DFT results

According to PBE, B20 PtAl (P213) has a length of lattice vector a of 4.914 Å, a mass per unit volume of 12.43 g/cm^3, a ⟨d_NN⟩ of 2.622 Å and a minimum distance between any two atoms of 2.622 Å. In experiments on it, a = 4.866 Å (FeSi type) and the density is 12.8 g/cm³ (X-ray).

At the PBE level, ordered Ga₀.₈Al₀.₂P (Imm2) shows a length of lattice vector a of 3.896 Å, a b of 19.46 Å, a unit cell dimension c of 5.501 Å, a mass per unit volume of 3.669 g/cm^3, a ⟨d_NN⟩ of 2.381 Å and a minimum distance between any two atoms of 2.379 Å.

According to PBE, Ti4CrFe2Ni (R3m) has a length of lattice vector a of 4.227 Å and a unit cell dimension c of 20.57 Å.

According to PBE, Ga₂NP (R3m) has a length of lattice vector a of 3.561 Å and a unit cell dimension c of 17.66 Å.

At the r²SCAN+D3(BJ) level, Bi substituting for Sn (site 3 of 4) in Sn4S3Se5 (P1) (1 in 8) shows a length of lattice vector a of 3.793 Å, a b of 6.567 Å, a unit cell dimension c of 12.80 Å, a doped-site bond distance d_avg, averaged over the 6 nearest neighbours of 2.774 Å and a change in average atomic volume of 1.264 %.

According to PBE, Cd₆SSe₂Te₃ (Cm) has a length of lattice vector a of 16.66 Å, a b of 4.505 Å, a unit cell dimension c of 10.71 Å, a mass per unit volume of 5.351 g/cm^3, a ⟨d_NN⟩ of 2.698 Å and a lattice parameter β (conventional cell) of 105.6 °.

At the PBEsol level, H_C in Al₂Zr₄CN (P3̄m1) (1 of 4 replaced) shows a length of lattice vector a of 3.248 Å, a unit cell dimension c of 14.40 Å, a doped-site bond distance d_avg, averaged over the 6 nearest neighbours of 2.353 Å and a change in average atomic volume of -0.698 %.

According to PBEsol, N_P (site 1 of 2) in Ga₃PAs₂ (P3m1) (1 of 6 replaced) has a length of lattice vector a of 3.914 Å, a unit cell dimension c of 19.20 Å, a doped-site bond distance d_avg, averaged over the 4 nearest neighbours of 2.060 Å and a change in average atomic volume of -2.542 %.